When a Cr(Ge) center in Ge-I (at the measured lattice, charge -1, spin 3/2, about C3v symmetry, nucleus: Ge with 4 Ge at 2.45 to 2.46 Å, 6.17 Å from the atom with the most spin, mean of 6 alike) is calculated with DD-PBE0 on HSE06 geometries (remark: may be spin-contaminated; sensitive to the k-mesh; the isotropic part lacks core polarization), the isotropic ⁷³Ge hyperfine coupling a is 0.61 MHz and the axial ⁷³Ge hyperfine coupling b (A∥ = a + 2b) is 0.28 MHz.